Calculated properties

compound  space group  theory  result
C$_{22}$H$_{16}$Cl$_{2}$CuN$_{8}$O$_{8}$  #2  r2SCAN+rVV10  spacing between the uppermost valence band and the next one of like spin 0.05 eV; energy distance to the opposite-spin VBM 0.02 eV
Rb$_{2}$Pd$_{3}$PtO$_{6}$  #166  r2SCAN  average volume per atom 17.8 Å³ per atom
C$_{6}$H$_{4}$N$_{6}$  #14  r2SCAN+rVV10  average Bader charge of C 0.12 e; average Bader charge of H 0.07 e; average Bader charge of N -0.17 e
Ca$_{2}$PO$_{3}$N  #62  r2SCAN  average Bader charge of Ca 1.61 e; average Bader charge of P 3.75 e; average Bader charge of O -1.60 e; average Bader charge of N -2.17 e
CaAg$_{9}$Sn$_{2}$  #166  r2SCAN  ε$_{2}$ at 3 eV excluding the intraband (Drude) term 7.9; ε$_{2}$ at 5 eV excluding the intraband (Drude) term 3.6
C$_{30}$H$_{30}$N$_{8}$O$_{6}$  #2  r2SCAN+rVV10  energy above the ground-state hull 223 meV atom⁻¹; atomisation energy per atom 4.99 eV per atom; mass density 1.47 g/cm³
TiNbO4  Cmmm  r2SCAN+U  avg. Bader vol. (Ti) 7.5 Å^3; avg. Bader vol. (Nb) 9.4 Å^3; avg. Bader vol. (O) 12.7 Å^3
Li2MgPuO4  I-4m2  r2SCAN+U  EFG tensor eigenvalue V$_{zz}$ for Mg -1.18 ×10²¹ V/m²; EFG asymmetry parameter η at the Mg site 0.08; magnitude of the Mg quadrupole coupling constant 5.69 MHz; highest ν$_{NQR}$(Mg) 1.70 MHz